DFT results

Formula & Case & Functional & Remark & d(Si–Sn) at the TS (bond formed) [Å] & d(H–Si) at the TS (bond formed) [Å] & Transition-state interatomic distance of the Si–H bond broken in the reaction [Å] & Lower bound on the imaginary mode frequency at the first-order saddle point [cm⁻¹] \\
\hline
bare Si(001)-2×1 surface & reaction SiH2Cl2(g) → SiHCl2* + H* (dissociative adsorption; SiHCl2 goes to the Sn atom and H to the Si atom) at the two atoms of one dimer (bare Si and bare Sn), 2.36 nm² simulation cell & r2SCAN+rVV10 & the saddle covers only part of the step & 3.37 & 1.57 & 1.85 & 151 \\